compound	space group	system	functional	remark	result	experiment
monoclinic Ag3AlS4	Pc	-	r²SCAN-L	doubtful: it includes the strain energy of another functional's geometry	ΔEf -0.39 eV atom⁻¹	-
cubic ZrCu4Cd	F-43m	-	r2SCAN meta-GGA	-	Poisson's ratio (Hill) 0.293; longitudinal sound speed in the polycrystalline material 5.129 km s⁻¹; polycrystalline shear wave velocity 2.777 km s⁻¹; Debye temperature ΘD from the average sound velocity 380.2 K	-
BaGdO6I	P312	-	HSE06 hybrid DFT	-	net spin moment 0.78 μ_B/atom	-
tetragonal Sr4Zr3HfO12	P4/mmm	at 2 GPa	DFT (PBEsol)	-	mean atomic volume 13.9 Å³ per atom	-
tetragonal Ta5Mn4Rh	P4/mmm	-	r2SCAN meta-GGA	-	calculated E_gap 0.00 eV	-
cubic TaIrCo4	F-43m	+0.75% biaxial strain in the (001) plane	r2SCAN meta-GGA	-	density of states N(E) averaged over approximately EF ± 0.2 eV 0.903 states/eV per atom; spin polarization around the Fermi energy -57.44 %; maximum local spin moment 1.938 Bohr magnetons	-
orthorhombic SeO2	Pmc21	+1.5% biaxial strain in the (100) plane, other dimensions held	r²SCAN+D3(BJ)	-	photon energy at which the absorption coefficient reaches 10 μm⁻¹ 4.464 eV; 589 nm reflectivity 13.26 %; n(589 nm) 2.145; extinction coefficient k at 589 nm 0.000; n(193 nm) 2.193; extinction coefficient k at 193 nm 1.367	unstrained SeO2 (P42/mbc): refractive index = 1.76 (at 589 nm)
monoclinic Si2H7NS	Cc	+1.5% biaxial strain in the (001) plane	HSE06 hybrid DFT	-	effective mass of electrons 0.61 m0	-
InGaSSe	-	ultrathin sheet, +0.75% biaxial strain in its plane	HSE06@PBE	-	ionization potential (IP) 5.87 eV	-
tetragonal Ba2LiAg3Sn4	P-4m2	-	DFT (PBEsol)	-	mean atomic volume 25.7 Å³ per atom	-
orthorhombic VCu2	Immm	-	HISS	-	density of states N(E) averaged over approximately EF ± 0.2 eV 0.270 states/eV per atom; average Fermi velocity 5.633 10⁵ m/s	-
monoclinic C6H6IP	P21/m	-2.4% uniaxial strain along [010]	HSE06+D3	-	lattice constant a 7.109 Å; cell parameter along the b axis 6.862 Å; lattice parameter c 7.916 Å; ρ_calc 2.035 g cm⁻³; mean distance to the closest neighbouring atom 1.247 Å; min. P–1NN distance 1.716 Å	-